DFT results

| Crystal | Case | Theory | Remark | Result |
|---|---|---|---|---|
| a-SiO2/a-InGaZnO4 stack | In atom (bonded to 4 O at 1.95 to 2.19 Å; 3.0 Å from the defect's centre; 0.4 Å into the amorphous SiO2 from the interface) at an O vacancy with added F (charge +1; 1.3 Å into the amorphous InGaZnO4 from the interface) in a stack | PBEsol ΔSCF on HSE06 geometries | atoms' shifts narrowly missed their lab check; one small model of the interface; includes a wider rearrangement of the stack; includes this model's interface dipole | In 3d XPS peak shift toward higher binding energy from the average position inside the amorphous InGaZnO4 before the defect is introduced 0.86 eV; initial-state part of ΔE_B(In 3d) w.r.t. the mean E_B of interior sites in amorphous InGaZnO4 with the defect absent 0.57 eV; In 3d CLS, screening part (ref. mean line inside defect-free a-InGaZnO4) 0.29 eV |
| amorphous In-Zn oxide (In:Zn = 1:5) | In atom (neighbours O at 2.08, 2.09, 2.17, 2.18 and 2.25 Å; nearest metal Zn at 2.92 Å), defect-free, quenched sample 1 | LAK ΔSCF on r2SCAN geometries | not checked against measurements; a learned potential made the glass | ΔBE(In 3d) relative to the In mean in the defect-free film -0.13 eV |
| amorphous InGaZnO4 cooled from the melt at 270 K/ps | In atom (with a share of the trapped electrons; neighbours O at 2.10, 2.24, 2.26 and 2.38 Å; nearest metal In at 2.95 Å; 2.73 Å from the defect) at an O vacancy holding one H (charge -1; as H on metal; the missing O was bonded to 2 In and 1 Ga; nearest metals Ga at 1.6 Å, In at 2.1 Å, In at 2.7 Å, Ga at 3.5 Å and Ga at 3.6 Å) | LAK ΔSCF on r2SCAN geometries | not checked against measurements; a learned potential made the glass; it may ionize in a larger cell; metals trap two of the electrons, and in HSE06 such forms are almost never as stable as charge +1; without the cell's charged background, about 0.2 eV higher per unit of positive charge | ΔBE(In 3d) relative to the In mean in the defect-free film -0.47 eV |
| amorphous mixed oxide of indium, gallium and zinc in the atomic proportions 1:1:2 | In atom (neighbours O at 2.02, 2.06 and 2.06 Å; H at 1.79 Å; nearest metal Ga at 3.16 Å; 1.79 Å from the defect) at an O vacancy holding two H (charge 0; as two H on metals; the missing O was bonded to 1 In, 1 Ga and 2 Zn; nearest metals In at 1.9 Å, Zn at 2.4 Å, Zn at 2.4 Å, Ga at 2.7 Å and Zn at 3.4 Å) | HSE06 ΔSCF on r2SCAN geometries | not checked against measurements; a learned potential made the glass; includes a lasting rearrangement of the glass | ΔBE(In 3d) relative to the In mean in the defect-free film 0.67 eV |
| amorphous mixed oxide of indium, gallium and zinc in the atomic proportions 3:2:1 | metal with a share of the trapped electrons at an O vacancy (charge 0) | HSE06 ΔSCF on r2SCAN geometries | not checked against measurements; a learned potential made the glass; some sites may ionize in a larger cell; some sites aren't minima in HSE06 | In 3d XPS binding-energy shift from the element's average in the defect-free film (mean over 9 In-occupied sites) -0.53 eV; In 3d BE shift vs. the defect-free film's In mean (lowest of 9 In sites) -1.20 eV; highest In 3d core-level shift among 9 In sites, relative to the mean In 3d binding energy of the defect-free film 0.20 eV; In 3d ΔBE spread (1σ over the 9 selected sites that are In) 0.39 eV |
| amorphous indium gallium oxide with an atomic In:Ga ratio of 1:1 | In atom (with a share of the trapped electrons; neighbours O at 2.08, 2.11 and 2.26 Å; nearest metal Ga at 2.65 Å; 3.22 Å from the defect) at interstitial H (charge -1; as a hydroxyl; nearest metals Ga at 2.5 Å, Ga at 2.5 Å, Ga at 2.5 Å, In at 2.5 Å and Ga at 3.1 Å) | LAK ΔSCF on r2SCAN geometries | not checked against measurements; a learned potential made the glass; metals trap two of the electrons, and in HSE06 such forms are almost never as stable as charge +1; includes a lasting rearrangement of the glass; without the cell's charged background, about 0.2 eV higher per unit of positive charge | ΔBE(In 3d) relative to the In mean in the defect-free film -0.32 eV |
| amorphous mixed oxide of indium, gallium and zinc in the atomic proportions 2:2:1 | In atom (with a share of the trapped electrons; neighbours O at 2.13, 2.22 and 2.32 Å; nearest metal In at 2.77 Å; 4.4 Å from the defect) at interstitial H (charge -1; as a hydroxyl; nearest metals In at 2.5 Å, In at 2.7 Å, Ga at 2.8 Å, In at 2.8 Å and In at 2.9 Å) | LAK ΔSCF on r2SCAN geometries | not checked against measurements; a learned potential made the glass; metals trap two of the electrons, and in HSE06 such forms are almost never as stable as charge +1; without the cell's charged background, about 0.2 eV higher per unit of positive charge | ΔBE(In 3d) relative to the In mean in the defect-free film -0.01 eV |
| amorphous mixed oxide of indium, gallium and zinc in the atomic proportions 10:1:1 | In atom (neighbours O at 2.02, 2.09, 2.10 and 2.11 Å; nearest metal Zn at 3.36 Å; 2.11 Å from the defect) at an O vacancy (charge +2; the missing O was bonded to 3 In; nearest metals In at 2.1 Å, In at 2.3 Å, In at 2.5 Å, In at 2.9 Å and In at 3.4 Å) | HSE06 ΔSCF on r2SCAN geometries | not checked against measurements; a learned potential made the glass; without the cell's charged background, about 0.2 eV higher per unit of positive charge | ΔBE(In 3d) relative to the In mean in the defect-free film 0.77 eV |